{"compound": "AuPO4", "space_group": "C2/c", "method": "DFT-r2SCAN", "mean on site force constant (Au) [N/m]": 498, "mean on site force constant (P) [N/m]": 924, "mean on site force constant (O) [N/m]": 357}
{"compound": "cubic ordered GaSb0.75As0.25", "space_group": "P-43m", "method": "r2SCAN+rVV10", "mean on site force constant (Ga) [N/m]": 134, "mean on site force constant (Sb) [N/m]": 161, "mean on site force constant (As) [N/m]": 152}
{"compound": "orthorhombic Cs2Mn3Te4", "space_group": "Ibam", "method": "r2SCAN+rVV10", "mean on site force constant (Cs) [N/m]": 25, "mean on site force constant (Mn) [N/m]": 89, "mean on site force constant (Te) [N/m]": 86}
{"compound": "La2NHTe", "space_group": "I-4m2", "method": "DFT-r2SCAN", "mean on site force constant (La) [N/m]": 150, "mean on site force constant (N) [N/m]": 124, "mean on site force constant (H) [N/m]": 55, "mean on site force constant (Te) [N/m]": 61}
{"compound": "orthorhombic MgWO4 (magnesium tungstate)", "space_group": "Pbcn", "method": "DFT-r2SCAN", "mean on site force constant (Mg) [N/m]": 142, "mean on site force constant (W) [N/m]": 809, "mean on site force constant (O) [N/m]": 269}
{"compound": "orthorhombic Cu3Ho2RbS5", "space_group": "Cmcm", "method": "DFT-r2SCAN", "mean on site force constant (Rb) [N/m]": 37, "mean on site force constant (Ho) [N/m]": 142, "mean on site force constant (Cu) [N/m]": 49, "mean on site force constant (S) [N/m]": 122}
{"compound": "tetragonal GaMnNi2", "space_group": "I4/mmm", "method": "DFT-r2SCAN", "mean on site force constant (Ni) [N/m]": 131, "mean on site force constant (Mn) [N/m]": 161, "mean on site force constant (Ga) [N/m]": 140}
{"compound": "monoclinic B4NiO10Y2", "space_group": "P2_1/c", "method": "r2SCAN+U", "mean on site force constant (Y) [N/m]": 255, "mean on site force constant (Ni) [N/m]": 243, "mean on site force constant (B) [N/m]": 472, "mean on site force constant (O) [N/m]": 343}
{"compound": "Na2Ho2B2TeO10", "space_group": "P21/c", "method": "DFT-r2SCAN", "mean on site force constant (Na) [N/m]": 43, "mean on site force constant (Ho) [N/m]": 263, "mean on site force constant (B) [N/m]": 623, "mean on site force constant (Te) [N/m]": 768, "mean on site force constant (O) [N/m]": 290}
{"compound": "orthorhombic CaS4Sc2", "space_group": "Pnma", "method": "DFT-r2SCAN", "mean on site force constant (Ca) [N/m]": 63, "mean on site force constant (Sc) [N/m]": 136, "mean on site force constant (S) [N/m]": 113}
{"compound": "orthorhombic BiBrCdSe2", "space_group": "Pnma", "method": "r2SCAN+rVV10", "mean on site force constant (Bi) [N/m]": 96, "mean on site force constant (Cd) [N/m]": 66, "mean on site force constant (Se) [N/m]": 98, "mean on site force constant (Br) [N/m]": 47}
{"compound": "CaMg5As4", "space_group": "P-3m1", "method": "DFT-r2SCAN", "mean on site force constant (Ca) [N/m]": 66, "mean on site force constant (Mg) [N/m]": 82, "mean on site force constant (As) [N/m]": 110}
{"compound": "rhombohedral F6NiPd", "space_group": "R-3", "method": "r2SCAN+U", "mean on site force constant (Ni) [N/m]": 220, "mean on site force constant (Pd) [N/m]": 742, "mean on site force constant (F) [N/m]": 157}
{"compound": "KMnP", "space_group": "P4/nmm", "method": "DFT-r2SCAN", "mean on site force constant (K) [N/m]": 38, "mean on site force constant (Mn) [N/m]": 106, "mean on site force constant (P) [N/m]": 109}
{"compound": "rhombohedral La2MgO6Pt", "space_group": "R-3", "method": "DFT-r2SCAN", "mean on site force constant (La) [N/m]": 171, "mean on site force constant (Mg) [N/m]": 191, "mean on site force constant (Pt) [N/m]": 710, "mean on site force constant (O) [N/m]": 190}
{"compound": "cubic CrIr3", "space_group": "Pm-3m", "method": "DFT-r2SCAN", "mean on site force constant (Cr) [N/m]": 162, "mean on site force constant (Ir) [N/m]": 250}
{"compound": "Al2SiTe", "space_group": "I-42d", "method": "r2SCAN+rVV10", "mean on site force constant (Al) [N/m]": 133, "mean on site force constant (Si) [N/m]": 182, "mean on site force constant (Te) [N/m]": 114}
{"compound": "low clinoenstatite magnesium metasilicate", "method": "DFT-r2SCAN", "mean on site force constant (Mg) [N/m]": 177, "mean on site force constant (Si) [N/m]": 745, "mean on site force constant (O) [N/m]": 337}
{"compound": "monoclinic ordered Ga0.75Al0.25N", "space_group": "Cm", "method": "DFT-r2SCAN", "mean on site force constant (Ga) [N/m]": 309, "mean on site force constant (Al) [N/m]": 334, "mean on site force constant (N) [N/m]": 318}
{"compound": "monoclinic GeNa5P3", "space_group": "P2_1/c", "method": "DFT-r2SCAN", "mean on site force constant (Na) [N/m]": 35, "mean on site force constant (Ge) [N/m]": 174, "mean on site force constant (P) [N/m]": 101}
{"compound": "orthorhombic ordered BaSe0.25S0.75", "space_group": "Cmmm", "method": "r2SCAN+rVV10", "mean on site force constant (Ba) [N/m]": 72, "mean on site force constant (Se) [N/m]": 67, "mean on site force constant (S) [N/m]": 59}
{"compound": "PdCrTiO6", "space_group": "P42nm", "method": "DFT-r2SCAN", "mean on site force constant (Pd) [N/m]": 553, "mean on site force constant (Cr) [N/m]": 339, "mean on site force constant (Ti) [N/m]": 228, "mean on site force constant (O) [N/m]": 226}
{"compound": "B-gadolinium oxide", "method": "DFT-r2SCAN", "mean on site force constant (Gd) [N/m]": 231, "mean on site force constant (O) [N/m]": 148}
{"compound": "triclinic AgFO", "space_group": "P-1", "method": "DFT-r2SCAN", "mean on site force constant (Ag) [N/m]": 71, "mean on site force constant (O) [N/m]": 325, "mean on site force constant (F) [N/m]": 47}